Q: What does Stillinger-Weber (force field) give for Cd3ZnSe2Te2 in P3m1 (-3% uniaxial strain along [0001]) (remark: without LO-TO splitting)?
A: The highest zone-center phonon frequency is 300 cm⁻¹.

Q: What does PBEsol give for CdZnSe2 in P63mc (remark: without LO-TO splitting)?
A: The highest zone-center phonon frequency is 232 cm⁻¹.

Task: estimate the SCAN result for the yttrium oxide YO in F-43m (biaxial ε_∥ = -1%, (110) plane).
Answer: density of states within about 0.2 eV of the Fermi level 0.730 states/eV per atom and mean Fermi velocity 4.027 10⁵ m/s

Task: estimate the PW91 result for intermetallic IrCu in P4/mmm.
Answer: lowest optical phonon at the zone centre (negative if imaginary) 156.1 cm⁻¹